Simulation summary

hexagonal In₂Se (No. 194), (0001) facet, film thickness 16.9 Å
functional: HSEsol+SOC
remark: doubtful: it includes the strain energy of another functional's geometry
specific surface energy: 0.26 J/m^2

trigonal Al₄P₂AsSb (No. 156), (112̄0) facet, film thickness 8.0 Å
functional: BEEF-vdW
EA: 4.00 eV

Al₃Pd₂RhHf₃, (101̄0)-oriented slab, film thickness ~12 Å, plane indexed on the ordered lattice
functional: DFT-PBEsol
length of lattice vector a: 3.537 Å
lattice parameter b: 7.054 Å
mean nearest-neighbour (NN) spacing: 2.608 Å
separation of the outermost nuclei along the surface normal: 10.56 Å

SrMgGa4 (P6/mmm), (10-10) surface, 11.8 Å film
functional: DFT-PBEsol
specific surface energy: 0.89 J/m^2

MgCdZn3O5 (Cm)
functional: DFT-PBEsol
calculated widest band gap in the vicinity of the Fermi level: 0.694 eV
calculated energy separation between the highest filled and lowest empty states: 0.694 eV

tetragonal Ir₄Sc₂Mg₂B (No. 139), (101) facet, film thickness 18.7 Å
functional: r²SCAN+SOC
electron work function: 4.10 eV

tetragonal Co₃MoTi₄ (No. 123), (110) facet, film thickness 6.4 Å
functional: DFT-r2SCAN
mean nearest-neighbour (NN) spacing: 2.496 Å
distance between the top and bottom atomic planes of the slab: 4.560 Å
minimum nearest-neighbour distance: 2.367 Å

tetragonal VTa₂Si₂ (No. 127), Cr_V, site fraction 1/6
functional: DFT-PBEsol
remark: doubtful
N(E) within ~0.4 eV of E_F: 0.629 states/eV per atom
spin polarization near the Fermi level: 1.75 %
net spin magnetization integrated over the cell: 1.792 μB
maximum site-projected spin moment: 1.468 μB